Calculated properties

Calculations on the (110) surface of BaLa3 (space group P4/mmm) (7.9 Å film) with PBEsol yield a WF of 2.65 eV.

With HSE03, we obtain for Ta2WCu (110) (space group P4/mmm, No. 123) (9.2 Å thick) a computed E_gap of 0.00 eV.

Calculations on PH4Br (space group P4/nmm) with r²SCAN+D3(BJ) yield a computed largest gap near EF of 4.623 eV and a computed ε(lowest unoccupied) − ε(highest occupied) of 4.623 eV.

With r²SCAN+rVV10+SOC, we obtain for YCoAl2 (space group Cmcm) a D(E) averaged from about 0.2 eV below to about 0.2 eV above EF of 0.719 states/eV per atom.

With HISS, we obtain for the point defect V_Pd[0] (8-fold site) in MgTi2Pd4Zn (space group R-3m, No. 166) (32 atoms/cell) a D(E) averaged from about 0.4 eV below to about 0.4 eV above EF of 0.556 states/eV per atom.

With HSE06, we obtain for ZrTaSi (001) (space group I4/mmm, No. 139) (14.6 Å thick) (remark: doubtful: it includes the strain energy of another functional's geometry) a specific surface energy of 1.93 J/m².

With BEEF-vdW, we obtain for the point defect V_Pt[0] (site 4 of 5) in MnPt14Pd (space group P4/mmm, No. 123) (32 atoms/cell) (remark: doubtful) a net spin magnetisation per cell of 8.732 μB.

Calculations on Pd4Cu5 (110) (space group I4/mmm, No. 139) (11.3 Å thick) with r²SCAN+rVV10 yield a D(E) averaged from about 0.2 eV below to about 0.2 eV above EF of 0.537 states/eV per atom.

With HSE06+D3(BJ), we obtain for Ti2STe3 (space group Pm, No. 6) (remark: doubtful: it includes the strain energy of another functional's geometry) an E_form of -0.99 eV atom⁻¹.

Calculations on Cd2ZnHg3S5Te (space group P1) with PBEsol yield an atomic volume of 25.5 Å^3/atom.

Calculations on TlHgInBrCl5 (space group P1, No. 1) with r2SCAN yield a transverse acoustic velocity vT in polycrystalline form of 1.030 km/s and a Debye temperature from elastic wave velocities of 109.5 K.

With r2SCAN, we obtain for a neutral O interstitial in La12InSn3 (space group P4/mmm) (32-atom cell) a largest displacement of a host atom of 0.254 Å.

Calculations on a (100)-oriented film of Na4InBr5 (approximately 14 Å thick, {310} in cubic notation, with silver replacing the outermost sodium) with vdW-DF3-opt2 yield a valence band maximum below the vacuum level of 4.87 eV.

Calculations on the point defect P_S (site 3 of 4) in KYGeS4 (space group P21, No. 4) (1 out of 16) with LDA yield a net spin magnetisation per cell of 1 μB and a largest on-site spin moment of 0.251 μB.

Calculations on the point defect In_Ag[0] in Zr5AgIn3 (space group P63/mcm, No. 193) (36 atoms/cell) with r2SCAN yield a mean radial displacement of the defect's first coordination shell (positive outward) of 0.015 Å and a largest displacement of a host atom of 0.094 Å.

With SevenNet-0 (machine-learned potential), we obtain for I substituting for S (site 4 of 4) in 6R-TaS2 (space group R3m) (1 in 16) (remark: doubtful: it includes the strain energy of another functional's geometry) a substitutional energy of 0.58 eV.

Calculations on BaMgCu2 (space group R-3m, No. 166) with PBEsol yield a lowest optical-branch frequency at the BZ center (negative for an imaginary mode) of 63.05 1/cm.

Calculations on the point defect Pd_Si in α-cristobalite silicon dioxide (1 out of 8) with PBEsol yield a computed ε(lowest unoccupied) − ε(highest occupied) of 0.169 eV.

With BLYP, we obtain for a neutral O interstitial in Heusler ZrAu2In (space group Fm-3m) (32-atom cell) a D(E) averaged from about 0.4 eV below to about 0.4 eV above EF of 0.411 states/eV per atom.

With PBEsol, we obtain for CuAgAl2S3Te (space group P1, No. 1) an electron effective mass m* of 0.20 mₑ.

With PBEsol, we obtain for MnPd14Ga (space group P4/mmm) a lattice constant a of 5.481 Å and a lattice parameter c of 7.688 Å.

With HSE06, we obtain for the point defect Sn_In[0] in SrAgIn2Sn (space group I4mm, No. 107) (vs. pure elements, 25 atoms/cell) (remark: doubtful: it includes the strain energy of another functional's geometry) a formation enthalpy of 0.34 eV.

Calculations on Rh5GaS8 (space group I-4m2, No. 119) with r2SCAN yield a D(E) averaged from about 0.4 eV below to about 0.4 eV above EF of 0.585 states/eV per atom.

With PET-MAD-S 1.6 (machine-learned potential), we obtain for the point defect Zr_Sc (6-fold site) in Sc2CoSiGe (space group C2/m, No. 12) (1 out of 12) a substitutional energy of 0.05 eV.

With HISS, we obtain for MnFe2Ga (010) (space group Immm, No. 71) (6.0 Å thick) a computed E_gap of 0.00 eV.

Calculations on a neutral Pd vacancy in Bi2Pd (space group Fm-3m) (24-atom cell, Pd-rich) with PET-MAD-S 1.6 (machine-learned potential) yield a formation enthalpy of 0.95 eV.

Calculations on the (001) surface of NaCoF3 (space group Pnma) (10.7 Å film) with PBEsol (remark: not the ground state) yield an electron affinity of 4.39 eV.

With r²SCAN+SOC, we obtain for the point defect V_Au[0] (site 2 of 3) in Sr2Au4AgSn3 (space group P-4m2, No. 115) (30 atoms/cell) a D(E) averaged from about 0.4 eV below to about 0.4 eV above EF of 0.387 states/eV per atom.

With LDA, we obtain for Cs2CdSbH (space group P21/m) an atomic volume of 34.7 Å^3/atom.

Calculations on YbRu2Ge2 (100) (space group I4/mmm, No. 139) (10.5 Å thick) with r2SCAN yield a WF of 4.32 eV.

Calculations on the point defect B_C in U2RhC2 (space group I4/mmm, No. 139) (1 out of 10) with LDA (remark: doubtful) yield a substitutional energy of 0.82 eV.

With r2SCAN, we obtain for LaLu5N6 (space group C2/m, No. 12) a computed E_gap of 0.33 eV.